Simulation summary

Crystal; Symmetry; Method; Pd 4d orbital occupancy per atom; Centroid of the occupied Pd 4d PDOS (EF = 0) [eV]; Pt 5d orbital occupancy per atom; Centroid of the occupied Pt 5d PDOS (EF = 0) [eV]; B 2p orbital occupancy per atom; Centroid of the occupied B 2p PDOS (EF = 0) [eV]
PdPt5B3; C2/m; DFT-r2SCAN; 9.2; -3.38; 8.9; -3.90; 2.5; -5.65